First-principles data

1. Cu2NiCo in R-3m, rhombohedral: optB88-vdW net magnetic moment 0.43 μB/atom
2. BiAg5Pd6 in Cmmm, orthorhombic, (010) surface plane, 18.7 Å slab: hybrid DFT (HSE06) work function 4.52 eV
3. NbScGe in I4/mmm, tetragonal, neutral Ge vacancy defect, 30-atom supercell, elemental reference states: SCAN (remark: doubtful: it includes the strain energy of another functional's geometry) formation energy 3.40 eV
4. AlPSiS in P3m1, trigonal, free-standing 2D crystal, 3-layer: HSE06+D3 calculated smallest direct gap 1.267 eV
5. AlGa4Sb5 in I-4, tetragonal, (100) surface plane, 9.7 Å slab: HISS ionization energy 5.28 eV
6. InHf5 in P4/mmm, tetragonal, (110) surface plane, 8.8 Å slab: DFT-PBEsol density of states within about 0.2 eV of the Fermi level 1.244 states/eV per atom
7. BaGeOsO6 in P312, trigonal: DFT-PBEsol bulk modulus 93 GPa
8. BiZrHf in I4mm, tetragonal, (110) surface plane, 13.2 Å slab: HISS density of states within about 0.2 eV of the Fermi level 0.616 states/eV per atom
9. LaO2 in P-1: DFT (r2SCAN) lattice constant a 3.950 Å, lattice constant b 6.022 Å, lattice constant c 6.982 Å
10. Ag2RuSc3 in P4/mmm, tetragonal, (110) surface plane, 9.2 Å slab: AM05 work function 3.14 eV
11. CuIrMg4 in P4/mmm, tetragonal, neutral Mg-on-Cu antisite, 24-atom supercell, elemental reference states: optB88-vdW (remark: doubtful: it includes the strain energy of another functional's geometry) formation energy 0.84 eV
12. TaHfN in P4/nmm, tetragonal: r²SCAN+SOC density of states within about 0.4 eV of the Fermi level 0.412 states/eV per atom
13. InTlNa2S4 in P2/m, monoclinic, neutral Tl vacancy defect, supercell of 32 atoms: DFT (r2SCAN) net spin moment of the cell 3 μB, largest spin moment on one atom 0.336 μB
14. NbYSi in P4/nmm, tetragonal, (001) surface plane, 15.4 Å slab: SCAN+rVV10 work function 2.57 eV
15. TeSe in P2_12_12_1, orthorhombic, (001) surface plane, 16.8 Å slab: DFT (LDA) electron affinity 4.39 eV
16. GaCa2GeAs in P2_1/m, monoclinic, (010) surface plane, 4.1 Å slab: DFT (LDA) calculated band gap 0.37 eV
17. cotunnite-type manganous fluoride, (001) surface plane, 13.7 Å slab: HSEsol (remark: not the ground state; doubtful: it includes the strain energy of another functional's geometry) surface energy 0.35 J/m2
18. AuCu5Sn5Bi in P1, neutral Sn vacancy (site 1 of 5), 24-atom cell: DFT-PBEsol density of states within about 0.4 eV of the Fermi level 0.377 states/eV per atom
19. GaSc3O6 in Cmc2_1, orthorhombic, neutral Ga vacancy defect, supercell of 40 atoms: TASK net spin moment of the cell 3 μB, largest spin moment on one atom 0.686 μB
20. GaTi2Ge3 in Amm2, orthorhombic, (010) surface plane, 10.9 Å slab: DFT-PBEsol work function 4.57 eV
21. V5Ti in Cmmm, orthorhombic, (100) surface plane, 8.6 Å slab: MEAM (force field) surface energy 2.19 J/m2
22. MoTiGe4 in C2/m, monoclinic, Zr substitutional on Ti, 1/6 substitution: MACE-MPA-0 (machine-learned potential) substitution energy -0.27 eV
23. In6TiSc5 in Immm, orthorhombic, (001) surface plane, 6.6 Å slab: HISS density of states within about 0.2 eV of the Fermi level 0.577 states/eV per atom, spin polarisation near the Fermi level -12.09 %, largest spin moment on one atom 1.732 μB
24. Cu2LuYC2 in Fmmm, orthorhombic: PET-OMat-S (machine-learned potential) shear modulus (Hill average) 58.63 GPa, Young's modulus (Hill average) 151.4 GPa, highest zone-centre vibration of the computed cell 827.6 cm⁻¹, energy of mixing from YCuC and LuCuC in the P42/mmc structure 2.290 meV/atom, Poisson's ratio (Hill average) 0.291, longitudinal speed of sound in a polycrystal 5.182 km/s